Calculated properties

Compound	Symmetry	Method	Calculated band-gap energy [eV]
Mn16AgO48Cl15	Pm	HSE06+D3	1.24